When Sc incorporated on the Zr sublattice (Sc$_{\mathrm{Zr}}$) in CdI2-type zirconium ditelluride (substitution level 1/9) is calculated with r2SCAN+D3(BJ), the substitution energy is -0.39 eV.

When a neutral vacancy on the Ca sublattice (V$_{\mathrm{Ca}}$) in CaZr$_3$N$_4$ (P6$_3$/mmc) (48 atoms per supercell, pure elements as reference) is calculated with DFT (PBEsol), the defect formation energy is 2.88 eV.

We ran DFT (r2SCAN) on a (100) film of YAl3O6 (about 10 Å thick (on the ordered crystal's own axes), with In for the outermost Al) (remark: doubtful: the cells may differ in a second way, such as a distortion that only some of them made, so their differences needn't come from the stated change) and found that its electron affinity is 2.94 eV.

When Ti$_3$Ru$_4$Zn(11-20) surface (R-3m) (t$_{film}$ = 6.4 Å) is calculated with hybrid DFT (HSE06) (remark: doubtful: it includes the strain energy of another functional's geometry), the surface energy is 2.65 J/m2.

We ran CAM-B3LYP on Sr$_3$Ca$_3$Sn$_2$Si (P-62c) (remark: doubtful: it includes the strain energy of another functional's geometry) and found that its energy of mixing from SrCaSn and SrCaSi in the P-62m structure is 28.63 meV/atom.

We ran r2SCAN+SOC on Ca incorporated on the Sr sublattice (Ca$_{\mathrm{Sr}}$) in BaSrAg$_2$Te$_2$F$_2$ (P4mm) (substitution level 1/4) (remark: doubtful: it includes the strain energy of another functional's geometry) and found that its substitution energy is 0.46 eV.

We ran r2SCAN+rVV10 on Co$_2$PtAl$_3$ (P2/m) and found that its volume is 12.3 Å³/atom.

We ran hybrid DFT (HSE06) on Al incorporated on the Si sublattice (Al$_{\mathrm{Si}}$) (next to 2 C) in SnSi$_3$CGe$_3$ (Pmm2) (8.33% Al doping) and found that its density of states within about 0.4 eV of the Fermi level is 0.084 states/eV per atom.

When the (010) surface of InAl2P2As (Cm) (10.0 Å film) is calculated with DFT (r2SCAN), the ionization energy is 5.72 eV.

When PtSn$_2$V$_2$Se$_{10}$ (Cm) is calculated with DFT (LDA), the density of states within about 0.4 eV of the Fermi level is 0.601 states/eV per atom, the spin polarisation near the Fermi level is 45.11 % and the largest spin moment on one atom is 1.016 μB.

We ran hybrid DFT (HSE06) on BaMg$_2$Sn$_2$ (P4/nmm) and found that its theoretical band gap is 0.00 eV.

When TaRuCu$_2$ (I4/mmm) is calculated with PET-MAD-S 1.6 (machine-learned potential), the shear modulus (Hill average) is 51.63 GPa, the Young's modulus (Hill average) is 142.0 GPa, the elastic constant C11 is 266.2 GPa, the elastic constant C12 is 258.6 GPa, the elastic constant C13 is 117.3 GPa and the elastic constant C33 is 238.6 GPa.